First-principles data

Q: What does PBE give for an ordered Mg0.5Zn0.5O(010) slab [Cmmm, #65] (7.9 Å film)?
A: The γ_surf is 3.04 J m-2.